Simulation summary

| Formula | Symmetry | System | Theory | Remark | Result |
|---|---|---|---|---|---|
| GeSi3 | P-4m2 | vanadium (V, which isn't a vacancy) on Si's site, an ordered alloy, on the 2g site with 2 Si + 2 Ge neighbours at a mean 2.38 Å | r2SCAN with HSE06 band edges | this method missed its lab check on levels | ZPL energy for electron capture by the 0 charge state 0.70 eV; lattice reorganization energy λ (e⁻ capture, initial q = 0) 0.05 eV; free-to-bound emission linewidth at 300 K (electron capture in charge state 0) 0.11 eV |
| ordered In0.125Al0.875N | Cm | Si_N, ordered compound, not a random alloy, Wyckoff site 2a, 4 × Al at d_avg = 1.94 Å | r2SCAN with HSE06 band edges | this method missed its lab check on levels | zero-phonon line (ZPL) for hole capture at q = -1 2.79 eV; lattice reorganization energy λ (h⁺ capture, initial q = -1) 0.64 eV; average phonon energy for hole capture in charge state -1 70 meV; lower limit of the Huang-Rhys parameter for hole capture at q = -1 9.1; crossing-point barrier for nonradiative multiphonon hole capture by the center in charge state -1 1.80 eV; emission linewidth at 300 K for hole capture by the -1 charge state 0.53 eV |